r²SCAN+D3(BJ) run on SnPt₂S₄Se₂ [P3m1], -1.5% [11̄00] uniaxial strain finished: softest optical mode frequency at q = 0 (negative if unstable) = 22.46 cm-1
HSE06 run on benitoite-type BaSi₄O₉ finished: calculated energy gap = 6.2 eV
LAK run on manganese tin nitride (MnSnN₂) [I4̄2d], at the lattice parameters of ZnSnN₂ finished: density of electronic states g(E) within roughly 0.2 eV on either side of the Fermi level = 0.041 states/eV per atom, near-EF spin polarization = 85.07 %, max. atomic spin moment ms = 4.353 Bohr magnetons
SevenNet-l3i5 (machine-learned potential) run on intermetallic NbRuCuAl [F4̄3m] (remark: without LO-TO splitting) finished: highest optical phonon frequency at Γ = 302 cm-1
PBEsol run on CdSnO3 [P21/m] finished: effective mass of electrons = 0.19 mₑ
SevenNet-0 (machine-learned potential) run on intermetallic CaLa₂Cd₃ [P4/mmm] finished: B0 = 37 GPa
r2SCAN run on intermetallic Al₂Nb₄MoW₅ [Cm] finished: density of electronic states g(E) within roughly 0.4 eV on either side of the Fermi level = 0.685 states/eV per atom, polycrystalline shear modulus in the Voigt-Reuss-Hill approximation = 68.55 GPa, E_VRH = 186.6 GPa, maximum zone-centre phonon frequency ω_max of the modelled cell = 334.6 cm-1, energy of mixing ΔE_mix (reference states: AlNb₂Mo₃ and AlNb₂W₃, both in space group Cmmm) = 4.822 meV/atom, Poisson's ratio (Hill) = 0.361
PBEsol run on hafnium aluminum boride (Hf₃Al₂B₄) [R32], -1.6% [11̄00] uniaxial strain (remark: without LO-TO splitting) finished: highest optical phonon frequency at Γ = 783 cm-1
PET-OMAD-S (machine-learned potential) run on intermetallic Ca₂AuPd [P4/mmm] finished: formation energy from the elements = -0.7 eV/atom
PET-MAD-S 1.6 (machine-learned potential) run on RbScTeSe [P1] finished: cell volume per atom = 31 Å³/atom
vdW-DF3-opt1 run on intermetallic Hf₃In [Fmmm] finished: cell volume per atom = 21 Å³/atom
r2SCAN run on SrAlInSnO₆ [R3], under biaxial strain of +2% in the (112̄0) plane finished: E_strain = 7.258 meV/atom, mean in-plane stress (negative in compression) = 3.896 GPa